Q: What does LDA on r2SCAN+rVV10 geometries give for a vacuum-separated HfO2 (001) slab containing 6 cation planes and constructed from the non-centrosymmetric orthorhombic structure (space group Pca2_1) (biaxially strained by +3%, positive and negative faces capped with OH⁻ and H⁺ respectively, 1 of each per 28 Å² cell, polar axis [001]) (remark: not checked against measurements)?
A: The surface energy (mean of both faces, relative to the equally strained crystal and free H2O at 0 K) is 1.31 J/m², the energy relative to the bulk monoclinic (P21/c) phase without strain and free H2O at 0 K is 551.3 meV per cation and the energy of the equally strained crystal that it was cut from relative to the bulk monoclinic (P21/c) phase without strain is 173.7 meV per cation.

Q: What does DFT-r2SCAN give for an O atom (bonded to 2 Ga and 1 Zn; 3.53 Å from the defect) at interstitial H (charge -1; as H on metal; nearest metals Ga at 1.6 Å, Ga at 2.1 Å, Ga at 2.9 Å, Zn at 3.1 Å and Zn at 3.2 Å) in amorphous Ga-Zn oxide (Ga:Zn = 2:1) (remark: not checked against measurements; a learned potential made the glass; usually not the lowest form at this charge; includes a lasting rearrangement of the glass; without the cell's charged background, about 0.2 eV higher per unit of positive charge; with the core hole its sign may differ)?
A: The initial-state O 1s binding-energy shift (relative to its element's mean in the defect-free film) is -0.41 eV and the initial-state O 1s binding-energy shift (relative to the same atom without the defect) is 0.09 eV.

Task: estimate the LAK on r2SCAN geometries result for a Zn atom (bonded to 4 O; 3.28 Å from the defect) at interstitial H (charge +1; as a hydroxyl; nearest metals Ga at 2.4 Å, Zn at 2.5 Å, Zn at 2.6 Å, Ga at 2.8 Å and Zn at 3.1 Å) in a-GaZnO (Ga:Zn = 1:2) (remark: such values missed their lab check; a learned potential made the glass).
Answer: quadrupole coupling C_Q of ⁶⁷Zn 29.0 MHz

Task: estimate the HSE06 on r2SCAN+rVV10 geometries result for t-ZrO2 (space group P42/nmc) with 6.25% Ce placed in adjacent cation planes in turn, the planes perpendicular to b of the polar phase (Zr30Ce2O64 cell at its equilibrium lattice parameters) (remark: the same calculation in r2SCAN+rVV10 missed its lab check).
Answer: energy relative to the polar Pca21 phase 23.4 meV per formula unit

Q: What does r2SCAN ΔSCF on r2SCAN+rVV10 geometries give for a Si atom (bonded to 3 C and N) of intact adsorbed SiMe3(NMe2) on bare NiSi(010), in the setting Pnma, whose b is the shortest axis (coverage 0.89 per nm²) (remark: not checked against measurements; the thin slab distorts; the surface is metastable, as it has a lower form; the hole is probably overscreened in this small cell)?
A: The core-level Si 2p3/2 binding-energy shift (relative to Si bonded to N and 3 C in gaseous SiMe3(NMe2), after adding the adsorbate-free surface's work function) is 0.63 eV and the final-state (screening) part of the Si 2p3/2 shift (relative to Si bonded to N and 3 C in gaseous SiMe3(NMe2), after adding the adsorbate-free surface's work function) is -1.70 eV.

Task: estimate the r2SCAN with semicore states result for an O atom (bonded to 3 Ga at 1.85 to 1.95 Å) in a-InGaO (In:Ga = 1:2) (quenched structure 2, no defects) (remark: such values missed their lab check; a learned potential made the glass).
Answer: quadrupole coupling C_Q of ¹⁷O 4.18 MHz

Q: What does DFT-r2SCAN give for the antipolar Pbca phase of ZrO2 with 6.25% Ti substitution on the cation sublattice (film constrained in plane to the (111) net of the polar phase, biaxially strained by +1%, own lowest-energy orientation, alloy modeled by one Zr30Ti2O64 SQS) (remark: not checked against measurements)?
A: The computed band gap (counting any defect levels) is 3.30 eV.

Q: What does ωB97M(2)//PBE0-D3(BJ) give for the gas-phase reaction HfCl3(NHMe) → HfHCl3 + HN=CH2 (remark: not checked against measurements)?
A: The reaction enthalpy at 298 K is 239.4 kJ/mol.

Task: estimate the BEEF-vdW on rescaled rev-vdW-DF2 geometries result for one Br solute atom at a substitutional site 4.0 Å under the FM Ni(111) surface (remark: the same calculation in rev-vdW-DF2 missed its lab check on pure metals).
Answer: substitution energy (Br taken from gaseous HBr minus ½ H2, Ni returned to ferromagnetic solid Ni) 2.91 eV

Task: estimate the DD-RSH-CAM result for Cr in an interstitial position (Cr_i) in zincblende BP in F-43m (remark: a lower state may be missing; less sure for a partly filled d or f shell; a charge may not be stable; this method missed its lab check).
Answer: transition level above valence band (+2/+1) 0.21 eV, transition level below conduction band (+2/+1) 1.74 eV, transition level above valence band (0/-1) 1.95 eV and transition level below conduction band (0/-1) 0.00 eV

Q: What does HISS give for O interstitial in amorphous In-Ga-Zn-O (In:Ga:Zn = 5:1:6) (at a site where it rests at charge 0 as a peroxide ion, with O bonded to Zn at 2.15 Å, In at 2.26 Å, Zn at 2.45 Å, and O bonded to Zn at 2.01 Å, In at 2.23 Å, Ga at 2.32 Å) (remark: a learned potential made the glass; not checked against measurements, and a related check on crystals missed; a single hole may be bound too weakly; one site in one model; includes a lasting rearrangement of the glass)?
A: The transition level below conduction band (0/-1) is -0.16 eV, the transition level below conduction band (-1/-2) is 1.68 eV, the transition level above valence band (0/-1) is 3.18 eV and the transition level above valence band (-1/-2) is 1.34 eV.

Q: What does HSE06 on r2SCAN geometries give for an O atom (bonded to 1 In and 2 Ga; 2.89 Å from the defect) at an O vacancy holding one H (charge +1; as H on metal; the missing O was bonded to 2 In and 2 Ga; nearest metals Ga at 1.8 Å, Ga at 2.1 Å, In at 2.5 Å, In at 2.5 Å and Zn at 3.2 Å) in amorphous In-Ga-Zn-O (In:Ga:Zn = 4:2:3) (remark: such values missed their lab check; a learned potential made the glass; the sign means little, as η is near 1)?
A: The quadrupole coupling C_Q of ¹⁷O is 4.28 MHz.

Task: estimate the DFT-r2SCAN result for a free-standing 0.76 nm thick (110) film of Cu in Fm-3m (6 atomic layers, with 5.5 O atoms/nm² adsorbed in an ordered layer on the top face) (remark: this method missed its lab check on elements' work functions).
Answer: work function (mean of the top and bottom faces) 4.98 eV

Q: What does rev-vdW-DF2 give for the reaction SiHCl3* → SiCl3* + H* on Si-terminated tetragonal MoSi2(112) precovered with 12.1 O per nm² (1.24 nm² cell) (remark: this method missed its lab check on clean surfaces' barriers; the layer has a lower arrangement that the search missed; the surface itself rearranges; may include a further rebuilding of the surface; only an estimate, as no saddle converged; it binds differently on the clean surface)?
A: The energy of the transition state less that on the clean surface, both relative to the gas is 0.30 eV.

Task: estimate the r2SCAN on HSE06 geometries result for interstitial N in wurtzite AlN in P63mc (charge +1, spin 1, about Cs symmetry, nucleus: N with 1 N at 1.27 Å and 2 Al at 1.90 to 1.92 Å, part of the defect and with the most spin, mean of 2 alike) (remark: in a test radical the isotropic part was over 25% off the all-electron value).
Answer: isotropic ¹⁴N hyperfine coupling a 21.0 MHz and axial ¹⁴N hyperfine coupling b (A∥ = a + 2b) 12.7 MHz

Task: estimate the PBEsol + defect scattering theory result for Cl substituting for Al in an off-center position in Pt2Al3 in P-3m1 (crystallographic position 2d, occupied by Al in the ideal crystal) (remark: not checked against measurements).
Answer: residual resistivity in the dilute limit (averaged over directions) 32.7 μΩ cm per at.%